First-principles data

With optB88-vdW, we obtain for LaNiO2 [P4/mmm] a formation enthalpy of -2.4 eV per atom.